Calculated properties

According to r2SCAN, Gd2Co2Cu [Immm] has a shear elastic modulus of 26 GPa and an E of 71 GPa.